Simulation summary

Formula  Space group  Case  Functional  Remark  Total mass-weighted distortion ΔQ (-1/-2) [amu^½ Å]  Maximum atomic displacement between charge states -1 and -2 [Å]
ordered Hf$_{0.5}$Zr$_{0.5}$O$_{2}$  Pc  O interstitial ($\mathrm{O_{i}}$), μ$_{tot}$(q = -1) = 1 μB, μ$_{tot}$(q = -2) = 0 μB  r²SCAN  one charge is never the lowest (negative U)  3.31  0.30